DFT results

When In2CdTe4 (I-4) is measured, the band gap is 1.15 eV (indirect). With r2SCAN+rVV10, we obtain for defect stannite In2CdTe4 a calculated E_g of 1.0 eV.
Calculations on the (100) surface of GaAlSb2 (P-4m2) with r2SCAN+rVV10 yield an E_surf of 0.7 J/m2.
With GGA-PBEsol, we obtain for tetragonal Sn3V (#136) a shear modulus of elasticity of 41 GPa and an E of 106 GPa.
With optB86b-vdW, we obtain for hexagonal MoHgTe2 (#187) a cell volume per atom of 27 Å³/atom.